Calculated properties

formula, symmetry, system, functional, result
Mo2NbCN2, P3m1, on the lattice of Ta2NbCN2, optB88-vdW, theoretical Eg 0.0 eV
B₂NAs, P4̄m2, -, GFN1-xTB (tight binding), average volume per atom 10 Å³ per atom